Simulation summary

Within G0W0@r2SCAN, Sc2Ti3Sn3 (space group P63/mcm) (start: r²SCAN) is found to have an excited-electron lifetime at 2 eV from one-shot GW of 2.6 fs, a G0W0 electron inelastic scattering length at 2 eV of 0.3 nm, a G0W0 quasiparticle lifetime of holes 2 eV below the Fermi level of 4.7 fs, a hole IMFP at 2 eV (G0W0) of 1.0 nm and a G0W0 electron inelastic scattering length at 5 eV of 0.3 nm. Na4CdTl3 (space group P-4m2) was studied in G0W0@r2SCAN, where its excited-electron lifetime at 2 eV from one-shot GW equals 8.0 fs, its G0W0 electron inelastic scattering length at 2 eV equals 6.0 nm, its G0W0 electron inelastic scattering length at 5 eV equals 1.6 nm, its G0W0 quasiparticle lifetime of holes 2 eV below the Fermi level equals 3.8 fs and its hole IMFP at 2 eV (G0W0) equals 1.9 nm. TiWC2 (space group P63/mmc) was studied in G0W0@r2SCAN, where its excited-electron lifetime at 2 eV from one-shot GW equals 11.0 fs, its G0W0 electron inelastic scattering length at 2 eV equals 3.7 nm, its G0W0 electron inelastic scattering length at 5 eV equals 0.9 nm, its G0W0 quasiparticle lifetime of holes 2 eV below the Fermi level equals 14.3 fs and its hole IMFP at 2 eV (G0W0) equals 8.0 nm. SnTaS3 (space group Pnma) (start: r²SCAN) was studied in G0W0@r2SCAN, where its excited-electron lifetime at 2 eV from one-shot GW equals 2.9 fs, its G0W0 electron inelastic scattering length at 2 eV equals 0.5 nm, its G0W0 quasiparticle lifetime of holes 2 eV below the Fermi level equals 5.3 fs, its hole IMFP at 2 eV (G0W0) equals 1.5 nm and its G0W0 electron inelastic scattering length at 5 eV equals 0.4 nm. Cu6Zn6Al (space group I4/mmm) (start: r²SCAN) was studied in G0W0@r2SCAN, where its excited-electron lifetime at 2 eV from one-shot GW equals 25.0 fs, its G0W0 electron inelastic scattering length at 2 eV equals 22.0 nm, its G0W0 quasiparticle lifetime of holes 2 eV below the Fermi level equals 16.1 fs, its hole IMFP at 2 eV (G0W0) equals 9.6 nm and its G0W0 electron inelastic scattering length at 5 eV equals 4.9 nm. TlIn2Pb (space group P4/mmm) was studied in G0W0@r2SCAN, where its excited-electron lifetime at 2 eV from one-shot GW equals 9.3 fs, its G0W0 electron inelastic scattering length at 2 eV equals 12.2 nm, its G0W0 electron inelastic scattering length at 5 eV equals 2.6 nm, its G0W0 quasiparticle lifetime of holes 2 eV below the Fermi level equals 7.8 fs and its hole IMFP at 2 eV (G0W0) equals 8.2 nm. Within G0W0@r2SCAN, IrBe2 (space group Cmcm) is found to have an excited-electron lifetime at 2 eV from one-shot GW of 18.0 fs, a G0W0 electron inelastic scattering length at 2 eV of 8.7 nm, a G0W0 electron inelastic scattering length at 5 eV of 2.4 nm, a G0W0 quasiparticle lifetime of holes 2 eV below the Fermi level of 8.0 fs and a hole IMFP at 2 eV (G0W0) of 3.0 nm. Within G0W0@r2SCAN, ScTaN2 (space group P63/mmc) is found to have an excited-electron lifetime at 2 eV from one-shot GW of 14.0 fs, a G0W0 electron inelastic scattering length at 2 eV of 5.6 nm, a G0W0 electron inelastic scattering length at 5 eV of 1.1 nm, a G0W0 quasiparticle lifetime of holes 2 eV below the Fermi level of 17.6 fs and a hole IMFP at 2 eV (G0W0) of 7.9 nm. hexagonal Sb2Te (start: r²SCAN) was studied in G0W0@r2SCAN, where its excited-electron lifetime at 2 eV from one-shot GW equals 12.9 fs, its G0W0 electron inelastic scattering length at 2 eV equals 9.9 nm, its G0W0 quasiparticle lifetime of holes 2 eV below the Fermi level equals 19.2 fs, its hole IMFP at 2 eV (G0W0) equals 14.4 nm and its G0W0 electron inelastic scattering length at 5 eV equals 1.9 nm. AlB2-type yttrium diboride was studied in G0W0@r2SCAN, where its excited-electron lifetime at 2 eV from one-shot GW equals 4.8 fs, its G0W0 electron inelastic scattering length at 2 eV equals 4.2 nm, its G0W0 electron inelastic scattering length at 5 eV equals 2.2 nm, its G0W0 quasiparticle lifetime of holes 2 eV below the Fermi level equals 4.6 fs and its hole IMFP at 2 eV (G0W0) equals 2.0 nm. Within G0W0@r2SCAN, TlPb6Bi3 (space group R-3m) (start: r²SCAN) is found to have an excited-electron lifetime at 2 eV from one-shot GW of 8.7 fs, a G0W0 electron inelastic scattering length at 2 eV of 7.4 nm, a G0W0 quasiparticle lifetime of holes 2 eV below the Fermi level of 7.6 fs, a hole IMFP at 2 eV (G0W0) of 6.1 nm and a G0W0 electron inelastic scattering length at 5 eV of 1.4 nm. LuHfB4 (space group P6/mmm) was studied in G0W0@r2SCAN, where its excited-electron lifetime at 2 eV from one-shot GW equals 13.9 fs, its G0W0 electron inelastic scattering length at 2 eV equals 12.6 nm, its G0W0 electron inelastic scattering length at 5 eV equals 2.9 nm, its G0W0 quasiparticle lifetime of holes 2 eV below the Fermi level equals 13.2 fs and its hole IMFP at 2 eV (G0W0) equals 5.0 nm. Within G0W0@r2SCAN, GaGe (space group P-3m1) is found to have an excited-electron lifetime at 2 eV from one-shot GW of 5.6 fs, a G0W0 electron inelastic scattering length at 2 eV of 4.7 nm, a G0W0 electron inelastic scattering length at 5 eV of 2.0 nm, a G0W0 quasiparticle lifetime of holes 2 eV below the Fermi level of 6.2 fs and a hole IMFP at 2 eV (G0W0) of 4.8 nm. Within G0W0@r2SCAN, Al4Si (space group I4/m) is found to have an excited-electron lifetime at 2 eV from one-shot GW of 13.8 fs, a G0W0 electron inelastic scattering length at 2 eV of 19.4 nm, a G0W0 electron inelastic scattering length at 5 eV of 4.0 nm, a G0W0 quasiparticle lifetime of holes 2 eV below the Fermi level of 10.1 fs and a hole IMFP at 2 eV (G0W0) of 12.3 nm. YIr (space group Cmcm) was studied in G0W0@r2SCAN, where its excited-electron lifetime at 2 eV from one-shot GW equals 6.9 fs, its G0W0 electron inelastic scattering length at 2 eV equals 3.0 nm, its G0W0 electron inelastic scattering length at 5 eV equals 0.6 nm, its G0W0 quasiparticle lifetime of holes 2 eV below the Fermi level equals 3.1 fs and its hole IMFP at 2 eV (G0W0) equals 1.0 nm. Within G0W0@r2SCAN, Y4As3Se (space group I4/mmm) is found to have an excited-electron lifetime at 2 eV from one-shot GW of 6.8 fs, a G0W0 electron inelastic scattering length at 2 eV of 4.7 nm, a G0W0 electron inelastic scattering length at 5 eV of 1.2 nm, a G0W0 quasiparticle lifetime of holes 2 eV below the Fermi level of 16.7 fs and a hole IMFP at 2 eV (G0W0) of 7.2 nm.